| formula | symmetry | system | functional | CBM depth below vacuum [eV] | experimental value |
|---|---|---|---|---|---|
| stishovite (silica) | P4$_2$/mnm, #136 | (001)-oriented surface, 6.7 Å slab | DFT (PBE) | 4.44 | SiO2 (amorphous): electron affinity = 0.9 eV (298 K) |
| HfZrO4 | I41/a | (110) surface, 3.6 Å film | r2SCAN meta-GGA | 2.22 | - |